At the PET-OMat-S (machine-learned potential) level, Sc2Ge2Se2S3 in P3m1 (remark: doubtful: it includes the strain energy of another functional's geometry) shows a formation energy referenced to the P-3m1 phases of Sc2Ge2Se5 and Sc2Ge2S5 of 11.46 meV per atom. According to LDA, N substituting for C (site 4 of 4) in TiSi3C4 in P3m1 (1 in 16) has a substitution energy of -2.08 eV. At the MACE-MPA-0 (machine-learned potential) level, Mn2IrAu in P4/mmm (remark: not the ground state) shows a stiffness matrix element C44 of 83.29 GPa, a Poisson's ratio (Voigt–Reuss–Hill average) of 0.319, a polycrystalline longitudinal sound velocity of 4.016 km s⁻¹, a transverse acoustic velocity vT in polycrystalline form of 2.069 km s⁻¹ and an elastic-constant Debye temperature TD of 277.6 K. According to r2SCAN, Zn9Te8Cl in Cm (middle pair) (remark: doubtful) has a defect pairing energy (negative when pairing is favourable) of 0.083 eV. At the TPSS level, CaP3 in C2/m shows a density of electronic states g(E) within roughly 0.4 eV on either side of the Fermi level of 0.043 states/eV per atom. At the r2SCAN level, the (0001) surface of corundum-type In2O3 (4.9 Å film) shows an E_vac − E_CBM of 4.05 eV. Experimentally, In2O3 (Ia-3) has an electron affinity of 4.45 eV. According to PBE, a B-on-Be substitution in BeGeAs2 in R3m (1 in 7) has a substitution energy of 1.23 eV. According to HSE06@PBE, Li2LuCl5 in I4/m has a computed band-gap energy of 6.41 eV. At the r2SCAN level, Cs4NCl in P-43m shows a mean atomic volume of 64.2 Å³/atom. At the PBE level, the (0 1 0) surface of ordered Mg0.75Zn0.25O in C2/m (7.6 Å film) shows an E_vac − E_CBM of 3.36 eV. At the HSE06@PBE level, the (0 1 0) surface of Ga3Sb2P in Imm2 (18.7 Å film) shows an E_vac − E_VBM of 4.80 eV. According to r2SCAN+D3(BJ), a (110)-oriented slab of InSb (about 9 Å thick, with As for the outermost Sb) has an E_vac − E_VBM of 4.95 eV. At the PBEsol level, a (111) film of Ni3Fe (about 8 Å thick, with Co for the outermost Ni) (remark: doubtful) shows a spin polarization near the Fermi level of -74.27 %. According to PBEsol, a sheet of 1T-HfS2 in P-3m1 (3 layers) has an E_vac − E_CBM of 5.31 eV. According to PBE+rVV10L, the (110) surface of CsCl-type CsI in Pm-3m (9.9 Å film) has an E_vac − E_VBM of 4.92 eV. When CsI (Pm-3m) is measured, the ionisation energy is 6.45 eV (photoelectric threshold). According to PBEsol, TaC in I4/mmm (under -1.6% of biaxial strain in the (001) plane) has a density of electronic states g(E) within roughly 0.4 eV on either side of the Fermi level of 0.304 states/eV per atom.